Simulation summary

According to r2SCAN with spin–orbit coupling, (H3O)CF3SO3 [P2_1/c] has a spin-splitting energy ΔE (VB) of 0.00 meV, a valence-band linear Rashba/Dresselhaus spin-splitting coefficient of 0.00 eV Å, a conduction-band spin splitting of 0.00 meV and a spin-splitting parameter α of the conduction band of 0.00 eV Å.